[GGA-PBEsol] Co₂CrSi (space group #225): ΔHf = -0.36 eV atom⁻¹
[GGA-PBEsol] Co3NiO6 (space group R3) (remark: doubtful: it includes the strain energy of another functional's geometry): ΔHf = -1.09 eV atom⁻¹